Relaxed structures from a DFT study of a free-standing (0001) film of 6 cation layers cut from hexagonal (P-3m1) La2O3; indexed on a 3.9 × 3.9 × 6.1 Å cell, 2×2 cell, bare, doped with 2 N for O and 1 O vacancy per 53 Å² cell

They can include metastable forms, forms that only their symmetry keeps from distorting, and reference structures, such as a clean host or a free molecule. Many lattices were held, and may come from another functional. Learned potentials proposed many of the starting structures, and made any amorphous part.

A film (24 La, 2 N and 33 O atoms), relaxed in r2SCAN+rVV10:
59
Lattice="7.8549 0 0 3.9274 6.8025 0 0 0 30.6" pbc="T T F"
O 1.999 1.096 7.023
O 5.924 1.096 7.021
O 3.961 4.493 7.014
O 7.888 4.495 7
La 3.963 2.23 7.622
La 7.89 2.232 7.618
La 5.928 5.625 7.617
La 9.85 5.626 7.617
O 1.989 3.37 9.12
O 5.93 3.37 9.12
O 7.89 6.75 9.124
O 3.961 6.758 9.131
La 1.994 1.092 10.601
La 5.926 1.092 10.601
La 3.961 4.499 10.605
La 7.888 4.497 10.609
O 3.961 2.227 11.25
O 7.888 2.227 11.261
O 5.925 5.63 11.267
O 9.853 5.629 11.268
O 1.996 1.095 13.038
O 5.924 1.095 13.038
O 3.961 4.495 13.047
O 7.888 4.494 13.054
La 3.961 2.224 13.695
La 7.888 2.223 13.702
La 5.924 5.633 13.704
La 9.853 5.633 13.704
O 2.006 3.354 15.198
O 5.916 3.353 15.198
O 3.961 6.762 15.177
O 7.887 6.778 15.194
La 1.999 1.1 16.69
La 5.922 1.102 16.688
La 3.959 4.494 16.665
La 7.888 4.483 16.688
O 7.889 2.213 17.337
O 5.91 5.626 17.326
O 9.866 5.628 17.325
O 3.961 2.246 17.355
O 2.043 1.09 19.137
O 5.878 1.092 19.135
O 7.888 4.517 19.099
O 3.958 4.485 19.172
La 3.962 2.238 19.779
La 5.929 5.62 19.764
La 9.848 5.624 19.765
La 7.888 2.209 19.851
O 6.08 3.36 21.372
O 9.69 3.355 21.378
N 7.883 0.125 21.528
N 7.887 6.682 21.517
La 2.128 0.958 22.733
La 5.79 0.955 22.737
La 7.886 4.642 22.743
La 3.959 4.578 22.886
O 3.959 2.278 23.412
O 5.947 5.604 23.599
O 9.825 5.603 23.6

A film (24 La, 2 N and 33 O atoms), relaxed in r2SCAN+rVV10:
59
Lattice="7.8549 0 0 3.9274 6.8025 0 0 0 30.8" pbc="T T F"
O 1.924 1.11 7.001
O 5.863 1.111 6.991
O 3.894 4.521 6.991
O 7.82 4.514 7.062
La 3.896 2.248 7.601
La 7.82 2.232 7.62
La 5.844 5.654 7.62
La 9.799 5.656 7.62
O 3.899 0.018 9.13
O 1.966 3.366 9.13
O 5.821 3.36 9.127
O 11.744 6.78 9.094
La 1.943 1.121 10.6
La 5.846 1.121 10.61
La 3.894 4.501 10.61
La 7.822 4.515 10.581
O 7.823 2.247 11.241
O 5.859 5.649 11.241
O 9.785 5.648 11.248
O 3.895 2.247 11.302
O 1.932 1.114 13.041
O 7.819 4.513 13.001
O 5.859 1.117 13.061
O 3.898 4.514 13.061
La 3.889 2.243 13.733
La 7.831 2.256 13.686
La 9.773 5.64 13.686
La 5.871 5.652 13.686
O 5.925 3.419 15.174
O 9.733 3.412 15.16
O 7.822 6.721 15.16
O 11.745 6.779 15.269
La 7.796 4.499 16.6
La 5.891 1.095 16.688
La 3.894 4.552 16.688
La 1.935 1.115 16.777
O 3.929 2.266 17.226
O 7.828 2.31 17.408
O 5.917 5.62 17.409
O 9.7 5.599 17.386
O 5.865 1.104 19.058
O 3.888 4.525 19.058
N 2.018 1.163 19.255
La 3.925 2.263 19.712
La 9.791 5.651 19.827
La 7.835 2.097 19.87
La 5.736 5.733 19.871
N 7.664 4.422 20.217
O 11.459 6.614 21.325
O 4.29 0.435 21.557
O 2.523 3.495 21.558
La 8.049 4.644 22.601
La 2.307 1.329 22.708
O 7.93 2.345 22.892
O 5.998 5.69 22.888
La 5.978 1.038 23.051
La 3.889 4.655 23.051
O 4.112 2.372 23.71
O 9.866 5.695 23.809

A film (24 La, 2 N and 33 O atoms), relaxed in r2SCAN+rVV10:
59
Lattice="7.8549 0 0 3.9274 6.8025 0 0 0 30.9" pbc="T T F"
O 1.954 1.171 7.049
O 7.846 4.564 7.015
O 5.874 1.165 7.109
O 3.91 4.56 7.059
La 5.887 5.697 7.644
La 3.903 2.302 7.676
La 7.853 2.312 7.664
La 9.798 5.683 7.663
O 9.783 3.44 9.14
O 0.017 0.019 9.189
O 5.901 3.473 9.171
O 7.812 6.798 9.168
La 5.885 1.161 10.634
La 3.928 4.581 10.643
La 1.946 1.145 10.654
La 7.83 4.571 10.66
O 3.919 2.298 11.269
O 7.839 2.294 11.305
O 9.807 5.702 11.298
O 5.88 5.698 11.35
O 1.951 1.167 13.094
O 5.878 1.16 13.075
O 3.91 4.568 13.075
O 7.849 4.563 13.113
La 3.916 2.307 13.719
La 7.842 2.293 13.734
La 9.816 5.694 13.735
La 5.872 5.694 13.799
O 3.945 0.074 15.23
O 7.82 0.062 15.181
O 5.829 3.379 15.21
O 1.998 3.411 15.348
La 5.87 1.157 16.543
La 1.954 1.191 16.756
La 3.915 4.517 16.844
La 7.882 4.574 16.845
O 5.865 5.713 17.309
O 7.738 2.224 17.446
O 4.019 2.202 17.518
O 9.872 5.824 17.478
O 1.935 1.177 19.134
N 7.866 4.601 19.207
N 3.963 4.516 19.341
La 5.875 5.693 19.766
La 3.776 2.34 19.941
La 7.854 2.35 19.875
La 9.826 5.561 19.921
O 5.728 1.086 20.345
O 9.586 3.192 21.399
O 0.464 0.131 21.645
O 6.175 3.71 21.651
La 6.1 1.273 22.732
La 4.219 4.703 22.715
O 9.844 5.773 22.932
O 4.028 2.246 23.02
La 7.913 4.45 23.041
La 1.905 1.254 23.109
O 6.048 5.755 23.689
O 7.895 2.325 23.885

A film (24 La, 2 N and 33 O atoms), relaxed in r2SCAN+rVV10:
59
Lattice="7.8549 0 0 3.9274 6.8025 0 0 0 30.8" pbc="T T F"
O 5.87 1.116 7.015
O 3.906 4.524 7.047
O 1.934 1.111 7.06
O 7.826 4.519 7.098
La 3.911 2.248 7.645
La 7.822 2.237 7.661
La 5.857 5.654 7.673
La 9.804 5.664 7.656
O 11.734 6.79 9.142
O 3.924 0.02 9.167
O 1.965 3.376 9.185
O 5.84 3.351 9.161
La 1.951 1.13 10.645
La 3.895 4.505 10.65
La 7.839 4.515 10.628
La 5.858 1.119 10.653
O 7.833 2.249 11.294
O 3.904 2.25 11.341
O 5.868 5.653 11.267
O 9.793 5.651 11.305
O 7.832 4.513 13.05
O 1.94 1.121 13.09
O 5.868 1.118 13.105
O 3.9 4.516 13.094
La 7.833 2.256 13.733
La 5.875 5.649 13.716
La 9.785 5.647 13.743
La 3.906 2.25 13.778
O 5.921 3.448 15.229
O 9.751 3.409 15.192
O 7.79 6.713 15.207
O 3.934 6.767 15.318
La 7.804 4.506 16.627
La 1.945 1.101 16.721
La 3.91 4.549 16.75
La 5.907 1.111 16.853
O 3.895 2.264 17.277
O 7.904 2.327 17.45
O 5.935 5.635 17.471
O 9.708 5.573 17.459
O 3.92 4.513 19.135
O 2.022 1.123 19.169
N 5.882 1.148 19.227
La 3.907 2.251 19.767
La 7.859 2.114 19.913
La 5.743 5.738 19.906
La 9.796 5.669 19.888
N 7.58 4.397 20.32
O 11.579 6.542 21.37
O 4.061 0.382 21.613
O 2.474 3.383 21.615
La 7.977 4.62 22.69
La 2.245 1.28 22.896
La 5.912 1.031 22.993
O 7.863 2.31 22.971
La 3.861 4.625 23.097
O 5.96 5.648 23.157
O 4.109 2.339 23.778
O 9.832 5.708 23.785

A film (24 La, 2 N and 33 O atoms), relaxed in r2SCAN+rVV10:
59
Lattice="7.8549 0 0 3.9274 6.8025 0 0 0 30.9" pbc="T T F"
O 3.876 4.564 6.989
O 1.883 1.18 7.488
O 5.86 1.176 7.512
O 7.803 4.539 7.509
La 9.852 5.648 7.842
La 3.871 2.39 7.85
La 5.757 5.655 7.85
La 7.806 2.296 8.216
O 2.188 3.592 9.343
O 5.556 3.595 9.346
O 3.875 6.51 9.345
O 3.861 0.035 9.781
O 7.793 2.301 10.838
La 3.877 4.562 10.796
La 1.973 1.125 11.042
La 5.758 1.116 10.995
La 7.802 4.656 10.995
O 3.876 2.383 11.798
O 5.763 5.652 11.799
O 9.844 5.652 11.788
O 1.771 1.243 13.399
O 5.944 1.195 13.358
O 7.826 4.455 13.359
La 3.893 2.187 14.208
La 5.942 5.735 14.209
La 9.665 5.756 14.202
La 7.736 2.334 14.296
N 3.903 0.012 15.414
N 5.68 3.52 15.502
O 9.855 3.525 15.581
O 11.691 6.705 15.581
La 3.882 4.559 17.141
La 1.905 1.165 17.212
La 5.798 1.17 17.207
La 7.775 4.593 17.207
O 7.796 2.299 17.755
O 3.838 2.271 17.873
O 5.841 5.741 17.872
O 9.732 5.716 17.863
O 1.876 1.181 19.635
O 5.829 1.183 19.643
O 7.779 4.56 19.643
O 3.865 4.568 19.668
La 3.852 2.304 20.307
La 7.783 2.307 20.302
La 5.819 5.711 20.307
La 9.752 5.704 20.287
O 3.85 0.042 21.769
O 7.786 0.061 21.782
O 5.84 3.429 21.79
O 9.729 3.426 21.782
La 1.886 1.176 23.294
La 5.824 1.176 23.285
La 3.855 4.574 23.279
La 7.782 4.568 23.285
O 3.856 2.311 23.884
O 7.783 2.306 23.911
O 5.816 5.705 23.884
O 9.751 5.705 23.881

A film (24 La, 2 N and 33 O atoms), relaxed in r2SCAN+rVV10:
59
Lattice="7.8549 0 0 3.9274 6.8025 0 0 0 30.6" pbc="T T F"
O 1.938 1.109 7.017
O 7.834 4.512 7.049
O 5.866 1.104 7.051
O 3.898 4.512 7.051
La 3.897 2.239 7.646
La 7.836 2.239 7.637
La 5.867 5.65 7.646
La 9.794 5.642 7.654
O 1.937 3.354 9.148
O 3.922 6.791 9.149
O 7.806 6.79 9.141
O 5.87 3.375 9.163
La 1.94 1.108 10.631
La 5.87 1.113 10.622
La 3.899 4.512 10.644
La 7.828 4.505 10.623
O 3.898 2.235 11.288
O 7.842 2.236 11.294
O 9.784 5.65 11.26
O 5.87 5.652 11.29
O 1.928 1.116 13.148
O 5.886 1.136 13.06
O 3.91 4.506 13.077
O 7.817 4.481 13.061
La 3.92 2.241 13.727
La 7.822 2.248 13.722
La 5.876 5.631 13.727
La 9.768 5.66 13.77
O 9.814 3.499 15.365
N 7.972 6.699 15.444
O 11.661 6.701 15.365
N 5.828 3.399 15.456
La 5.835 1.22 16.688
La 3.986 4.464 16.678
La 7.719 4.485 16.687
La 1.989 1.083 16.762
O 7.87 2.222 17.489
O 3.883 2.276 17.531
O 5.83 5.648 17.53
O 5.857 0.962 19.214
O 3.735 4.61 19.201
O 7.958 4.597 19.209
O 1.952 1.105 19.25
La 7.845 2.238 19.811
La 3.885 2.258 19.855
La 5.849 5.656 19.854
La 9.779 5.655 20.23
O 0.045 0.017 21.424
O 3.822 0.021 21.435
O 1.938 3.301 21.421
O 5.847 3.395 21.403
La 1.929 1.118 22.872
La 5.856 1.173 22.932
La 3.939 4.495 22.948
La 7.772 4.494 22.934
O 9.784 5.654 23.345
O 3.917 2.263 23.577
O 7.798 2.264 23.573
O 5.859 5.628 23.583
